First-principles data

Compound & Symmetry & Theory & Manganese electric field gradient (V$_{zz}$) [×10²¹ V/m²] & EFG asymmetry parameter η at the Mn site & Magnitude of the Mn quadrupole coupling constant [MHz] & Maximum manganese nuclear quadrupole resonance (NQR) frequency [MHz] & Nickel electric field gradient (V$_{zz}$) [×10²¹ V/m²] & EFG asymmetry parameter η at the Ni site \\
\hline
InMnNNi$_{2}$ & P4/mmm & DFT (r2SCAN) & -11.1 & 0.00 & 88.2 & 26.5 & 1.35 & 0.14 \\